Simulation summary

[HSE06] HfO2 (hafnium dioxide) (space group Pca21), v_{O}-Ti_{Hf}, charge +1, spin 1/2, on the O site with 4 Hf at a mean 2.18 Å, about C1 symmetry, nucleus: O with 3 Hf at 2.03 to 2.13 Å, 2.99 Å from the atom with the most spin (remark: the electron may be partly the host's own): ¹⁷O A-tensor eigenvalue of smallest magnitude = -2.26 MHz, intermediate-magnitude principal value of the ¹⁷O hyperfine tensor = -2.30 MHz, oxygen-17 hyperfine interaction tensor eigenvalue farthest from zero = -4.75 MHz, core contribution to the ¹⁷O Fermi contact term = 0.34 MHz